Computed values

1. amorphous In-Zn oxide (In:Zn = 1:5), O atom (bonded to 2 In and 1 Zn; 3.09 Å from the defect) at an O vacancy (charge 0; the missing O was bonded to 3 In and 2 Zn; nearest metals In at 1.5 Å, Zn at 2.2 Å, Zn at 2.3 Å, In at 2.6 Å and In at 2.6 Å): r2SCAN (remark: not checked against measurements; a learned potential made the glass; with the core hole its sign may differ) initial-state O 1s binding-energy shift (relative to its element's mean in the defect-free film) -0.24 eV, initial-state O 1s binding-energy shift (relative to the same atom without the defect) 0.33 eV
2. amorphous phase of InGaZnO4 (3 K/ps quench), O atom (bonded to 2 Ga and 2 Zn; to 1 In, 1 Ga and 1 Zn without the defect; 2.33 Å from the defect) at interstitial H (charge -1; as a hydroxyl; nearest metals Ga at 2.4 Å, In at 2.6 Å, Ga at 2.7 Å, Ga at 2.9 Å and Zn at 3.1 Å): HSE06 on r2SCAN geometries (remark: such values missed their lab check; a learned potential made the glass; metals trap two of the electrons, and in HSE06 such forms are almost never as stable as charge +1; the sign means little, as η is near 1) quadrupole coupling C_Q of ¹⁷O -2.03 MHz
3. Cu (space group Fm-3m), freestanding NW (wire axis ∥ [110], D = 1.99 nm), 69 atoms per unit cell: RPBE on rescaled r2SCAN geometries (remark: this method missed its lab check on elements' work functions) work function 4.37 eV
4. clean m-HfO2(-111), Cl atom (bonded to Zr, and to Hf of the surface; one of 2 alike) of intact adsorbed ZrCl4, coverage 0.76 × 10¹⁴ cm⁻²: HSE06 ΔSCF on r2SCAN+rVV10 geometries (remark: its lab check passed, but had no case like this; partly dissociated, with a bond stretched by over 18%) core-level Cl 2p3/2 binding energy (from the vacuum level of the adsorbate-free surface, calibrated to one measured line) 203.79 eV
5. a 5-layer stack of MoS2 in AbA CaC AcA CaC AbA stacking, sites lettered from the bottom, anions in capitals: HSE06 on r2SCAN+rVV10 geometries (remark: not checked against measurements) valence band maximum relative to the vacuum above (at Γ) -5.811 eV, share of the valence band maximum on layer 1 from the bottom 7 %, share of the valence band maximum on layer 2 from the bottom 26 %, share of the valence band maximum on layer 3 from the bottom 34 %, share of the valence band maximum on layer 4 from the bottom 26 %, share of the valence band maximum on layer 5 from the bottom 7 %
6. Ru(CH2C(CH)CH2)(CO)3 adsorbed on Al-terminated RuAl(100): r2SCAN+rVV10//rev-vdW-DF2 (remark: the same calculation in rev-vdW-DF2 missed its lab check) formation energy (against Ru(s), CH4(g), H2O(g) and H2(g)) 8.99 eV
7. gas-phase oxidative addition IrCp(CO) + NH3 → IrH(NH2)Cp(CO): ωB97M-V//ωB97X-D3(BJ) (remark: this method missed its lab check on activation energies; strong spin-orbit coupling is left out) activation enthalpy at 298 K (from separated reactants, singlet path) -45.1 kJ/mol
8. bare Co(0001), reaction C6H6N* + H2 → aniline + H* at a full inhibitor layer of aniline (bound by aniline → C6H6N* + ½ H2; 2.0 per nm²), 1.47 nm² cell: r2SCAN+rVV10 (remark: this method missed its lab check on layers' densities and losses) transition-state energy (relative to the separated reactants) 0.36 eV, largest barrier from a minimum on the path itself 0.35 eV, reaction energy (from the separated reactants to the adsorbed products) -0.85 eV, reaction energy (from the separated reactants to the separated products) 0.44 eV, desorption energy of the gaseous product 1.29 eV
9. Σ17 (223) symmetric grain boundary with tilt axis [1-10] in fcc-Al: PBEsol (remark: not checked against measurements) work of separation 1.69 J/m²
10. electron-impact fragmentation of VO(OH) gas into the cation V(OH)⁺ and the atomic anion O⁻: PBE0-D3(BJ)//ωB97X-D3(BJ) (remark: not checked against measurements) thermochemical threshold energy at 0 K 11.65 eV
11. gas-phase dissociative ionization e⁻ + BCl3(NMe3) → BCl2(NMe3) + Cl⁺ + 2 e⁻: PBE0-D3(BJ)//ωB97X-D3(BJ) (remark: not checked against measurements) thermochemical threshold energy at 0 K 17.82 eV
12. amorphous Si3N4, surface groups: 4.3 NH2/nm² + 4.3 NH/nm², octylphosphonic acid adsorbed, 2.33 nm² supercell, gas pressure 10 Pa: transition-state theory on rev-vdW-DF2//r2SCAN+rVV10 (remark: not checked against measurements; one patch of a glass that a learned potential made; the slab has a lower form) log10 of the equilibrium fractional coverage by the intact molecule, ignoring reactions (250 °C) -1.2
13. gas-phase dissociative electron attachment e⁻ + SiH2(OMe2) → SiH(OMe2) + H⁻: r2SCAN-D4//ωB97X-D3(BJ) (remark: not checked against measurements) thermochemical threshold energy at 0 K 2.49 eV
14. gaseous Ru(CO)2(PF3), name: dicarbonyl(trifluorophosphine)ruthenium: ωB97M-V//ωB97X-D3(BJ) Ru 4d share of the extra electron's orbital in the relaxed anion 38 %, C 2p share of the extra electron's orbital in the relaxed anion 21 %, P 3s share of the extra electron's orbital in the relaxed anion 10 %, O 2p share of the extra electron's orbital in the relaxed anion 9 %, Ru 5s share of the extra electron's orbital in the relaxed anion 4 %, P 3p share of the extra electron's orbital in the relaxed anion 4 %
15. atomic Cl adsorbed on AlN(10-10), with one F on each top Al and one H on each top N, coverage 1.08 per nm²: r2SCAN+rVV10 (remark: not checked against measurements) adsorption energy (negative if bound) -0.35 eV, adsorption energy (against half a free Cl2 molecule) 0.96 eV
16. ZnO (bulk) (space group P63mc), etch reaction ZnO(s) + 2 Hdmae(g) → Zn(dmae)2(g) + H2O(g) (dmae = 2-dimethylaminoethoxide): RPBE//r2SCAN+rVV10 (remark: only r2SCAN+rVV10 has a lab check's verdict) overall reaction energy per atom removed 0.70 eV